Calculated properties

| formula | symmetry | system | method | remark | result |
|---|---|---|---|---|---|
| electron-induced heterolytic cleavage CHBr → CH⁺ + Br⁻ in the gas phase | - | - | r2SCAN-D4//ωB97X-D3(BJ) | not checked against measurements; a ground state's spin is unsure | thermochemical threshold energy at 0 K 11.29 eV |
| Cd-doped tetragonal (P42/nmc) Hf0.5Zr0.5O2 with Cd on 6.25% of cation sites and compensating vacancies on 3.12% of O sites | - | stress-free, one quasi-random Hf15Zr15Cd2O62 cell | r2SCAN meta-GGA | the same calculation in r2SCAN+rVV10 missed its lab check; the tetragonal cell is distorted, and is tetragonal only on average | mean static permittivity (at fixed strain) 30.8; lowest principal static permittivity (at fixed strain) 25.1; middle principal static permittivity (at fixed strain) 31.2; highest principal static permittivity (at fixed strain) 36.2 |
| Ru(0001) (clean surface) | - | Si atom (bonded to N and 3 C; one of 2 alike) of intact adsorbed SiMe3(NHSiMe3), coverage 0.99 per nm² | r2SCAN ΔSCF on r2SCAN+rVV10 geometries | not checked against measurements; at best metastable, as a reacted form is lower | core-level Si 2p3/2 binding-energy shift (relative to Si bonded to N and 3 C in gaseous SiMe3(NHSiMe3), after adding the adsorbate-free surface's work function) -0.29 eV; initial-state part of the Si 2p3/2 shift (relative to Si bonded to N and 3 C in gaseous SiMe3(NHSiMe3), after adding the adsorbate-free surface's work function) 1.31 eV; final-state (screening) part of the Si 2p3/2 shift (relative to Si bonded to N and 3 C in gaseous SiMe3(NHSiMe3), after adding the adsorbate-free surface's work function) -1.60 eV |
| a single Ru adatom on Mg(0001) | - | - | r2SCAN+rVV10 | this method missed its lab check on barriers; the adatom is metastable, as it's lower once it enters or rearranges the surface; functionals disagree on its spin | hopping diffusion barrier in the easiest direction 0.134 eV |
| RhCl(CO)2(a) → RhCl(CO)(a) + CO(a) on the rhodium (111) surface | - | - | rev-vdW-DF2 | this method puts whole depositions too far uphill | reaction energy (each species adsorbed separately) -0.39 eV |
| amorphous Al2O3 surface with an OH density of 7.2 nm⁻² | - | reaction O-H* + Si(nPr)Cl3 → O-Si(nPr)Cl2* + HCl (Si(nPr)Cl3 = trichloro(propyl)silane), 1.11 nm² cell | HSE06-D3(BJ)//r2SCAN+rVV10 | not checked against measurements; one patch of a glass that a learned potential made; other bonds change too; the slab has a lower form | reaction energy (from the separated reactants to the adsorbed products) -1.63 eV; reaction energy (from the separated reactants to the separated products) -1.14 eV; desorption energy of the gaseous product 0.49 eV |
| Q³ α-cristobalite SiO2(101) surface (4.9 SiOH nm⁻²) | - | band of the Hf-O stretch of OH bonded to Hf (the 3rd highest in wavenumber of 3 such; 2 modes per cell) at the reacting site before the step Hf-O-H* + ZrCl4 → Hf-O-ZrCl3* + HCl (earlier: HfCl4 binds at O-H and loses Cl as HCl, then H2O replaces the grafted group's Cl with OH, releasing HCl (three times)), 1.6 nm² cell | rev-vdW-DF2 | such values missed their lab check in r2SCAN+rVV10 | harmonic wavenumber (intensity-weighted mean) 531 cm-1 |
| amorphous Si3N4 with 4.3 NH2 and 4.3 NH per 100 Å² of surface | - | dicarbonyl(methylcyclopentadienyl)(nitrosyl)molybdenum adsorbed on a full inhibitor layer of acetic acid (bound by AcOH + NH2* → C2H3O2* + NH3; 4.3 per nm²), 1.16 nm² cell | transition-state theory on ωB97M-V//r2SCAN+rVV10 | not checked against measurements; one patch of a glass that a learned potential made; the slab has a lower form; with estimated vibrations | Arrhenius activation energy of molecular desorption (250 °C) 0.90 eV; log10 of the rate constant of molecular desorption in s⁻¹ (150 °C) 7.1; log10 of the rate constant of molecular desorption in s⁻¹ (250 °C) 9.2; log10 of the rate constant of molecular desorption in s⁻¹ (350 °C) 10.6 |
| oxygen–mercury neutral-atom pair in isolation | - | lowest electronic state found, classical scattering by the repulsive part of the potential, Hg striking O at rest, by laboratory energy | scalar-relativistic r2SCAN | not checked against measurements | nuclear stopping cross section (at 1354 eV) 578 eV Å²; nuclear stopping cross section (at 4061 eV) 1060 eV Å²; nuclear stopping cross section (at 13538 eV) 1840 eV Å²; nuclear stopping cross section (at 40613 eV) 2670 eV Å² |
| otherwise H-terminated Si(001)-(2×1) | - | reaction Br* + H* → HBr(g) (recombinative desorption) at neighbouring atoms of two dimers in one row (Si-Br and Si-H), 2.36 nm² cell | HSE06-D3(BJ)//r2SCAN+rVV10 | r2SCAN+rVV10 missed its lab check on barriers | activation barrier 3.01 eV; reverse barrier (from the adsorbed products) 0.09 eV; overall barrier (largest rise from any state to a later one, desorption included) 3.27 eV |
| gas-phase protolysis CuCl + (CH3)3CNH2 → Cu((CH3)3CNH) + HCl | - | - | collision-limit rate theory on ωB97M-V//ωB97X-D3(BJ) | this method missed its lab check on rates; no saddle was found, and the real rate may be far lower; the pair may be trapped as a complex | log10 of an upper bound on the reaction probability per collision (100 °C, high-pressure limit) -19.8; log10 of an upper bound on the reaction probability per collision (200 °C, high-pressure limit) -15.7; log10 of an upper bound on the reaction probability per collision (300 °C, high-pressure limit) -13.0; log10 of an upper bound on the reaction probability per collision (400 °C, high-pressure limit) -11.1 |
| Ni2NbAl | Fm-3m | r2SCAN structure | r2SCAN + SOC | the lattice has imaginary phonons at 295 K in one or more functionals | ballistic conductance per area (across the (001) plane) 0.565 ×10¹⁵ S/m²; ballistic conductance per area (across the (110) plane) 0.595 ×10¹⁵ S/m²; ballistic conductance per area (across the (111) plane) 0.620 ×10¹⁵ S/m² |
| amorphous InGaZnO_x (In/Ga/Zn molar ratio 1/4/1) | - | In atom (bonded to 6 O at 2.08 to 2.25 Å), defect-free, quenched sample 2 | r2SCAN meta-GGA | such values missed their lab check, which had only other elements; a learned potential made the glass | quadrupole coupling C_Q of ¹¹⁵In 154 MHz; field-gradient asymmetry η 0.87 |
| few-layer WSe2 (N = 4, stacking order AbA BcB CbC AcA) | - | sites lettered from the bottom, anions in capitals | r2SCAN+rVV10 | not checked against measurements | interlayer binding energy (per interface) 22.04 meV/Å²; electrostatic potential step (vacuum above minus below) 0.0 mV; out-of-plane 2D polarization (positive upward) 0.000 pC/m |
| H⁻ production by DEA to gas-phase MoO2HCl with MoO2Cl as the neutral fragment | - | - | PBE0-D3(BJ)//ωB97X-D3(BJ) | not checked against measurements | thermochemical threshold energy at 0 K 2.28 eV |
| orthorhombic Pca2₁ Hf0.5Zr0.5O2 | - | (001) film at 0% biaxial strain, one quasi-random Hf16Zr16O64 cell, uniform polarization reversal with the polar and spacer layers swapping roles | DFT-LDA | the same calculation in r2SCAN+rVV10 missed its lab check; real films switch at far lower fields | intrinsic coercive field from the path's steepest slope (forward) 14.7 MV/cm; intrinsic coercive field from the path's steepest slope (backward) 14.7 MV/cm |
| the aqueous cleavage of the Ga-O bond of Ga(OH)2(H2O)-OGa(OH)2(H2O) (a cluster model of Ga2O3) by F⁻ | - | 3 further explicit waters, etchant at 1 mol/L, a path on which the metal first binds the new group | ωB97M-V/SMD//B3LYP-D4 | this method missed its lab check; the metal has fewer neighbors than in many solids, so may react far more easily than its film; the metal may hold too few waters; ωB97M-V's barriers on metals are below measured ones; forms with a further bridge, which can be much lower, were left out | gas-phase electronic part of the Gibbs energy barrier at 25 °C -220.9 kJ/mol; continuum solvation part of the Gibbs energy barrier at 25 °C 151.1 kJ/mol; zero-point part of the Gibbs energy barrier at 25 °C 24.8 kJ/mol; thermal enthalpy part of the Gibbs energy barrier at 25 °C -11.5 kJ/mol; entropic (-TΔS) part of the Gibbs energy barrier at 25 °C 85.1 kJ/mol |
| CoCl2(10-14) | - | reaction Co* + 2 Cl* + CH3OH(g) → Co vacancy + CoCl(OCH3)(g) + HCl(g) at a top Co atom (originally bonded to 5 Cl), 1.49 nm² cell | HSE06-D3(BJ)//r2SCAN+rVV10 | r2SCAN+rVV10 missed its lab check on which materials etch | overall reaction energy per atom removed 3.79 eV |
| bare Mo(110) | - | ordered monolayer of the phosphonic acid C6H6F9O3P (R-PO(OH)2 → RPO3H* + ½ H2, R = 1H,1H,2H,2H-perfluorohexyl), 3.58 molecules per nm², 1 per cell | rev-vdW-DF2 | - | number of gauche bonds in the tails 0 per cell; mean number of bonds to the surface 3 per molecule; mean bond length from the molecule's O to the surface's Mo 2.22 Å |
| gaseous BClI | - | name: chloroiodoboron | ωB97X-D3(BJ) | - | B-Cl distance 1.714 Å; B-I distance 2.094 Å; Cl-B-I angle 126 degrees |
| single Cu adatom on one pseudomorphic layer of W grown on Ta(110) | - | - | transition-state theory on PBEsol with r2SCAN+rVV10's prefactor | not checked against measurements; the added element's arrangement is assumed | rate per path of hopping in the easiest direction (25 °C) 1.2e+06 s⁻¹; rate per path of hopping in the easiest direction (100 °C) 2.1e+07 s⁻¹; rate per path of hopping in the easiest direction (250 °C) 5.5e+08 s⁻¹; rate per path of hopping in the easiest direction (400 °C) 3.3e+09 s⁻¹ |
| zero-bias junction of FE HfO2(001) (Pca2_1) with B-terminated ZrB2(0001) on both sides | - | 8 cation planes thick, AlB2-type ZrB2 strained to fit the film, abrupt single-domain model, polarization counted from cubic fluorite, at the interface that the polarization points away from | r2SCAN+rVV10 | not checked against measurements | distance from the film's outermost cations to the electrode's first plane 2.41 Å; buckling of the electrode's first plane 0.24 Å; Bader charge of the nearer half of the electrode 5.10 e/nm²; mean Bader charge of the film's outermost O -1.58 e; greatest height of the film's O beyond its outermost cations 1.23 Å |
| amorphous InGaZnO4 | - | In atom (with a share of the trapped electrons; neighbours O at 2.10, 2.30 and 2.34 Å; nearest metal In at 2.82 Å; 2.56 Å from the defect) at interstitial H (charge -1; as a hydroxyl; nearest metals In at 2.5 Å, In at 2.5 Å, In at 2.6 Å, Zn at 2.9 Å and Ga at 3.1 Å) | r2SCAN meta-GGA | not checked against measurements; a learned potential made the glass; metals trap two of the electrons, and in HSE06 such forms are almost never as stable as charge +1; includes a lasting rearrangement of the glass; without the cell's charged background, about 0.2 eV higher per unit of positive charge; with the core hole its sign may differ | initial-state In 1s binding-energy shift (relative to its element's mean in the defect-free film) 0.58 eV; initial-state In 1s binding-energy shift (relative to the same atom without the defect) 0.69 eV |
| TiN | Fm-3m, no. 225 | open-type step running in the [11-2] direction on the (111) facet with nitrogen termination, unreconstructed, one layer high, from the vicinal (375) surface with terraces 7.4 Å wide, second lowest-energy edge termination in PBEsol at midway chemical potentials, whose least coordinated atom is N with 2 neighbours, stoichiometric | GGA-PBEsol | the same calculation in r2SCAN+rVV10 missed its lab check; may include a rearrangement that the flat terrace's cell can't make; the unreconstructed terrace may be unstable against steps | step formation energy per period 948 meV; step formation energy per length 183.9 meV/Å |
| As_Si defect 4.4 Å beneath the Co/Si-terminated (100) surface of CoSi | - | - | rev-vdW-DF2 | - | height of As above the clean surface's top atoms -4.38 Å; displacement of As from the lattice site 0.01 Å; distance from As to the nearest Co 2.33 Å; distance from As to the nearest Si 2.78 Å; Bader charge of As -0.09 e; largest displacement of a host atom 0.07 Å |
| Cl-covered GaAs(110) at a coverage of 13.3 Cl atoms/nm², starting from the clean surface | - | removal of one surface atom as AsCl3(g), 1.35 nm² cell | r2SCAN+rVV10 | not checked against measurements; a rebuilt layer, which a real surface needn't reach; an upper bound | removal energy (at the easiest site found, with any ligands taken from the surface) 2.02 eV |
| RuSi | Pm-3m, no. 221 | silicon atoms randomly occupying ruthenium lattice sites, 6.1 per 100 lattice sites, or 12% of the Ru sites | r2SCAN on PBEsol geometries | many defects may have changed form on relaxing; not fully relaxed | rough share of the projected density of states at the Fermi level (on Si) 26 %; rough share of the projected density of states at the Fermi level (on Ru) 74 % |
| amorphous InGaZnO_x (In/Ga/Zn molar ratio 4/2/3) | - | H atom (neighbours Ga at 1.59 Å (which has 3 O); nearest O at 2.50 and 2.60 Å) at an O vacancy holding one H (charge 0; as H on metal; the missing O was bonded to 1 In, 1 Ga and 2 Zn; nearest metals In at 1.7 Å, In at 2.2 Å, In at 2.3 Å, Zn at 2.9 Å and Ga at 3.4 Å) | LAK on r2SCAN geometries | not checked against measurements; a learned potential made the glass; this form is never the stable one in HSE06 | isotropic ¹H hyperfine coupling 4.6 MHz; principal ¹H hyperfine value (smallest in size) 3.4 MHz; principal ¹H hyperfine value (middle in size) 4.0 MHz; principal ¹H hyperfine value (largest in size) 6.5 MHz |
| amorphous InGaZnO_x (In/Ga/Zn molar ratio 5/1/6) | - | In atom (bonded to 5 O; 2.96 Å from the defect) at an O vacancy (charge 0; the missing O was bonded to 3 In; nearest metals In at 1.3 Å, In at 2.2 Å, In at 3.0 Å, Zn at 3.3 Å and In at 3.3 Å) | HSE06 on r2SCAN geometries | such values missed their lab check, which had only other elements; a learned potential made the glass; includes a lasting rearrangement of the glass | quadrupole coupling C_Q of ¹¹⁵In 227 MHz |
| hydrogen–tellurium neutral-atom pair in isolation | - | lowest electronic state found, classical scattering by the repulsive part of the potential, by centre-of-mass energy | scalar-relativistic PBE0 | not checked against measurements | momentum-transfer cross section (at 100 eV) 1.21 Å²; momentum-transfer cross section (at 300 eV) 0.560 Å²; momentum-transfer cross section (at 1000 eV) 0.207 Å²; momentum-transfer cross section (at 3000 eV) 0.0668 Å² |
| a-SiOCN containing 11 at.% H (Si40O40N18C10H14 cell) | - | one He atom, at one cell's bottleneck, in a ring of 11 Si, 2 C, 2 N and 7 O atoms, centred 2.25 Å from the nearest atom of the undisturbed glass, closest contact He to H 2.28 Å | rev-vdW-DF2 on r2SCAN+rVV10 geometries | not checked against measurements; the glass is a bond-switching model | barrier to permeation (highest point of the easiest path through the glass, relative to the free gas) 0.03 eV; barrier to diffusion (highest point of the easiest path through the glass, relative to the lowest site) 0.08 eV |
| free-standing (111) slab of polar orthorhombic (Pca21) ZrO2 with 2 cation layers | - | polar axis c, with 1 × (OH⁻ added on the positive face and H⁺ added on the negative face) per 46 Å² cell | r2SCAN+rVV10 | not checked against measurements; sensitive to the arrangement of H | vacuum level at the polarization's positive face minus that at its negative face 0.32 eV; change in ionisation energy from the bare film (from the bulk band edge, mean of both faces) -0.53 eV |